{"formula": "Mn3Al2Ge", "sg": "Cmmm, orthorhombic", "xc": "r²SCAN", "Ge 4p orbital occupancy per atom": 3.2, "barycentre of the filled part of the Ge 4p band referenced to the Fermi energy [eV]": -4.37}
{"formula": "La2RhZn3Ga4", "sg": "P-4m2, tetragonal", "xc": "r²SCAN", "La 5d orbital occupancy per atom": 2.3, "barycentre of the filled part of the La 5d band referenced to the Fermi energy [eV]": -2.29, "La 4f orbital occupancy per atom": 0.2, "barycentre of the filled part of the La 4f band referenced to the Fermi energy [eV]": -1.60, "Rh 4d orbital occupancy per atom": 8.4, "barycentre of the filled part of the Rh 4d band referenced to the Fermi energy [eV]": -2.24}
{"formula": "FeIrCl6", "sg": "P-31c, trigonal", "xc": "r²SCAN+U+rVV10", "Fe 3d orbital occupancy per atom": 5.8, "occupied Fe 3d band center relative to the valence band maximum [eV]": -6.80, "Ir 5d orbital occupancy per atom": 7.4, "occupied Ir 5d band center relative to the valence band maximum [eV]": -2.27, "Cl 3p orbital occupancy per atom": 5.4, "occupied Cl 3p band center relative to the valence band maximum [eV]": -3.28}
{"formula": "YbCN3H3", "sg": "P63/m, hexagonal", "xc": "r²SCAN", "N 2p orbital occupancy per atom": 3.7, "barycentre of the filled part of the N 2p band referenced to the Fermi energy [eV]": -6.81, "H 1s orbital occupancy per atom": 0.4, "barycentre of the filled part of the H 1s band referenced to the Fermi energy [eV]": -9.31}
{"formula": "YWFe11", "sg": "Imm2, orthorhombic", "xc": "r²SCAN", "Y 4d orbital occupancy per atom": 2.4, "barycentre of the filled part of the Y 4d band referenced to the Fermi energy [eV]": -2.31, "W 5d orbital occupancy per atom": 5.1, "barycentre of the filled part of the W 5d band referenced to the Fermi energy [eV]": -2.95, "Fe 3d orbital occupancy per atom": 6.7, "barycentre of the filled part of the Fe 3d band referenced to the Fermi energy [eV]": -2.49}
{"formula": "Ca3O2(SO4)", "sg": "Cmc21, orthorhombic", "xc": "r²SCAN", "S 3p orbital occupancy per atom": 1.2, "occupied S 3p band center relative to the valence band maximum [eV]": -8.53, "O 2p orbital occupancy per atom": 5.1, "occupied O 2p band center relative to the valence band maximum [eV]": -3.66}
{"formula": "CaAuGaAl", "sg": "Amm2, orthorhombic", "xc": "r²SCAN", "Au 5d orbital occupancy per atom": 9.6, "barycentre of the filled part of the Au 5d band referenced to the Fermi energy [eV]": -5.46, "Ga 4s orbital occupancy per atom": 1.3, "barycentre of the filled part of the Ga 4s band referenced to the Fermi energy [eV]": -6.35, "Ga 4p orbital occupancy per atom": 2.6, "barycentre of the filled part of the Ga 4p band referenced to the Fermi energy [eV]": -2.84}
{"formula": "Ta5S8", "sg": "P312, trigonal", "xc": "r²SCAN+rVV10", "Ta 5d orbital occupancy per atom": 4.0, "S 3p orbital occupancy per atom": 4.4, "barycentre of the filled part of the S 3p band referenced to the Fermi energy [eV]": -4.51}
{"formula": "Nb2Ga", "sg": "P42/mnm", "xc": "r²SCAN", "Nb 4d orbital occupancy per atom": 4.2, "barycentre of the filled part of the Nb 4d band referenced to the Fermi energy [eV]": -1.98, "Ga 4s orbital occupancy per atom": 1.0, "barycentre of the filled part of the Ga 4s band referenced to the Fermi energy [eV]": -7.15, "Ga 4p orbital occupancy per atom": 2.3, "barycentre of the filled part of the Ga 4p band referenced to the Fermi energy [eV]": -3.11}
{"formula": "Au4InGaSn2", "sg": "Imma", "xc": "r²SCAN", "Au 5d orbital occupancy per atom": 9.6, "barycentre of the filled part of the Au 5d band referenced to the Fermi energy [eV]": -4.87, "In 5s orbital occupancy per atom": 1.5, "barycentre of the filled part of the In 5s band referenced to the Fermi energy [eV]": -5.30, "In 5p orbital occupancy per atom": 1.9, "barycentre of the filled part of the In 5p band referenced to the Fermi energy [eV]": -3.82}
{"formula": "HfTiSe4", "sg": "C2/m", "xc": "r²SCAN+rVV10", "Hf 5d orbital occupancy per atom": 2.7, "Ti 3d orbital occupancy per atom": 2.6, "occupied Ti 3d band center relative to the valence band maximum [eV]": -3.00, "Se 4p orbital occupancy per atom": 4.5, "occupied Se 4p band center relative to the valence band maximum [eV]": -2.93}
{"formula": "thallium jarosite (TlFe3(SO4)2(OH)6)", "xc": "r²SCAN+U", "H 1s orbital occupancy per atom": 0.3, "occupied H 1s band center relative to the valence band maximum [eV]": -6.46, "S 3p orbital occupancy per atom": 1.2, "occupied S 3p band center relative to the valence band maximum [eV]": -7.04, "O 2p orbital occupancy per atom": 5.0, "occupied O 2p band center relative to the valence band maximum [eV]": -3.78}
{"formula": "Tl2NiCl2F2", "sg": "C2/m, monoclinic", "xc": "r²SCAN+U+rVV10", "Tl 6s orbital occupancy per atom": 1.8, "occupied Tl 6s band center relative to the valence band maximum [eV]": -2.59, "Tl 6p orbital occupancy per atom": 0.6, "occupied Tl 6p band center relative to the valence band maximum [eV]": -2.90, "Ni 3d orbital occupancy per atom": 8.2, "occupied Ni 3d band center relative to the valence band maximum [eV]": -2.93}
{"formula": "Yb4Ni2C5", "sg": "Pmm2, orthorhombic", "xc": "r²SCAN", "Yb 5d orbital occupancy per atom": 1.9, "barycentre of the filled part of the Yb 5d band referenced to the Fermi energy [eV]": -3.56, "Yb 4f orbital occupancy per atom": 13.4, "barycentre of the filled part of the Yb 4f band referenced to the Fermi energy [eV]": -1.06, "Ni 3d orbital occupancy per atom": 8.7, "barycentre of the filled part of the Ni 3d band referenced to the Fermi energy [eV]": -2.07}
{"formula": "CaYMgZn", "sg": "P4mm", "xc": "r²SCAN", "Y 4d orbital occupancy per atom": 2.7, "barycentre of the filled part of the Y 4d band referenced to the Fermi energy [eV]": -1.33, "Zn 3d orbital occupancy per atom": 10, "barycentre of the filled part of the Zn 3d band referenced to the Fermi energy [eV]": -7.13}
{"formula": "La3Ni4Ga7", "sg": "C2/m, monoclinic", "xc": "r²SCAN", "La 5d orbital occupancy per atom": 2.3, "barycentre of the filled part of the La 5d band referenced to the Fermi energy [eV]": -2.68, "La 4f orbital occupancy per atom": 0.2, "barycentre of the filled part of the La 4f band referenced to the Fermi energy [eV]": -1.63, "Ni 3d orbital occupancy per atom": 8.9, "barycentre of the filled part of the Ni 3d band referenced to the Fermi energy [eV]": -1.87}
{"formula": "Sr3Ag4Sb4", "sg": "Immm, orthorhombic", "xc": "r²SCAN+rVV10", "Ag 4d orbital occupancy per atom": 9.9, "barycentre of the filled part of the Ag 4d band referenced to the Fermi energy [eV]": -5.11, "Sb 5s orbital occupancy per atom": 1.7, "barycentre of the filled part of the Sb 5s band referenced to the Fermi energy [eV]": -9.67, "Sb 5p orbital occupancy per atom": 4.4, "barycentre of the filled part of the Sb 5p band referenced to the Fermi energy [eV]": -2.77}
{"formula": "PtGeS4", "sg": "P2/m, monoclinic", "xc": "r²SCAN+rVV10", "Pt 5d orbital occupancy per atom": 8.2, "occupied Pt 5d band center relative to the valence band maximum [eV]": -4.20, "Ge 4s orbital occupancy per atom": 1.3, "occupied Ge 4s band center relative to the valence band maximum [eV]": -9.21, "Ge 4p orbital occupancy per atom": 2.2, "S 3p orbital occupancy per atom": 4.4}
{"formula": "LaMg2Zn", "sg": "F-43m, cubic", "xc": "r²SCAN", "La 5d orbital occupancy per atom": 3.5, "barycentre of the filled part of the La 5d band referenced to the Fermi energy [eV]": -1.74, "La 4f orbital occupancy per atom": 0.1, "barycentre of the filled part of the La 4f band referenced to the Fermi energy [eV]": -0.85, "Zn 3d orbital occupancy per atom": 10, "barycentre of the filled part of the Zn 3d band referenced to the Fermi energy [eV]": -7.25}
{"formula": "C18H10F2N2O", "sg": "P-1", "xc": "r²SCAN+rVV10", "N 2p orbital occupancy per atom": 3.6, "occupied N 2p band center relative to the valence band maximum [eV]": -3.37, "F 2p orbital occupancy per atom": 5.3, "occupied F 2p band center relative to the valence band maximum [eV]": -5.90}
{"formula": "CuNiSe2", "sg": "P-1", "xc": "r²SCAN", "Cu 3d orbital occupancy per atom": 9.7, "barycentre of the filled part of the Cu 3d band referenced to the Fermi energy [eV]": -2.83, "Ni 3d orbital occupancy per atom": 8.7, "barycentre of the filled part of the Ni 3d band referenced to the Fermi energy [eV]": -2.30, "Se 4p orbital occupancy per atom": 4.6, "barycentre of the filled part of the Se 4p band referenced to the Fermi energy [eV]": -3.86}
{"formula": "Cs2Ni3PdF12", "sg": "R-3m", "xc": "r²SCAN+U", "Cs 5p orbital occupancy per atom": 6.0, "occupied Cs 5p band center relative to the valence band maximum [eV]": -6.24, "Ni 3d orbital occupancy per atom": 8.1, "occupied Ni 3d band center relative to the valence band maximum [eV]": -2.13, "Pd 4d orbital occupancy per atom": 7.6, "occupied Pd 4d band center relative to the valence band maximum [eV]": -4.84}
{"formula": "Zr6Zn5Ga", "sg": "Immm, orthorhombic", "xc": "r²SCAN", "Ga 4p orbital occupancy per atom": 2.7, "barycentre of the filled part of the Ga 4p band referenced to the Fermi energy [eV]": -2.69}
{"formula": "CsAgTcF6", "sg": "P-31c, trigonal", "xc": "r²SCAN", "Cs 5p orbital occupancy per atom": 6.0, "occupied Cs 5p band center relative to the valence band maximum [eV]": -6.48, "Ag 4d orbital occupancy per atom": 10, "occupied Ag 4d band center relative to the valence band maximum [eV]": -0.88, "Tc 4d orbital occupancy per atom": 4.5, "occupied Tc 4d band center relative to the valence band maximum [eV]": -3.26}
{"formula": "Pd8GeBi2", "sg": "C2/m", "xc": "r²SCAN", "Pd 4d orbital occupancy per atom": 9.4, "barycentre of the filled part of the Pd 4d band referenced to the Fermi energy [eV]": -2.78, "Ge 4s orbital occupancy per atom": 1.4, "barycentre of the filled part of the Ge 4s band referenced to the Fermi energy [eV]": -9.60, "Ge 4p orbital occupancy per atom": 2.7, "barycentre of the filled part of the Ge 4p band referenced to the Fermi energy [eV]": -4.25}
{"formula": "Mn15SnO24", "sg": "R-3, rhombohedral", "xc": "r²SCAN+U", "Mn 3d orbital occupancy per atom": 4.9, "barycentre of the filled part of the Mn 3d band referenced to the Fermi energy [eV]": -4.51, "Sn 5s orbital occupancy per atom": 0.6, "barycentre of the filled part of the Sn 5s band referenced to the Fermi energy [eV]": -8.52, "Sn 5p orbital occupancy per atom": 0.9, "barycentre of the filled part of the Sn 5p band referenced to the Fermi energy [eV]": -6.25}
{"formula": "RbCd2InBr6", "sg": "C2/c, monoclinic", "xc": "r²SCAN+rVV10", "In 5p orbital occupancy per atom": 0.9, "Br 4p orbital occupancy per atom": 5.6, "occupied Br 4p band center relative to the valence band maximum [eV]": -2.46}
{"formula": "Rb5UF9", "sg": "Cmc21, orthorhombic", "xc": "r²SCAN+U", "Rb 4p orbital occupancy per atom": 6.0, "occupied Rb 4p band center relative to the valence band maximum [eV]": -10.31, "U 6d orbital occupancy per atom": 1.2, "occupied U 6d band center relative to the valence band maximum [eV]": -5.25, "U 5f orbital occupancy per atom": 2.6, "occupied U 5f band center relative to the valence band maximum [eV]": -1.08}
{"formula": "Rb4BiPu3Se8", "sg": "R-3m, rhombohedral", "xc": "r²SCAN+rVV10", "Pu 5f orbital occupancy per atom": 5.3, "occupied Pu 5f band center relative to the valence band maximum [eV]": -0.59, "Se 4p orbital occupancy per atom": 4.7, "occupied Se 4p band center relative to the valence band maximum [eV]": -2.34}
{"formula": "Y2NiSb4", "sg": "P-4m2, tetragonal", "xc": "r²SCAN+rVV10", "Sb 5p orbital occupancy per atom": 3.5, "barycentre of the filled part of the Sb 5p band referenced to the Fermi energy [eV]": -2.90}
{"formula": "Ca6Au2N", "sg": "P21/c, monoclinic", "xc": "r²SCAN", "Au 5d orbital occupancy per atom": 9.9, "barycentre of the filled part of the Au 5d band referenced to the Fermi energy [eV]": -4.82, "N 2p orbital occupancy per atom": 4.9, "barycentre of the filled part of the N 2p band referenced to the Fermi energy [eV]": -2.67}
{"formula": "RbAu4Ga4", "sg": "I4/m, tetragonal", "xc": "r²SCAN", "Ga 4p orbital occupancy per atom": 2.3, "barycentre of the filled part of the Ga 4p band referenced to the Fermi energy [eV]": -3.91}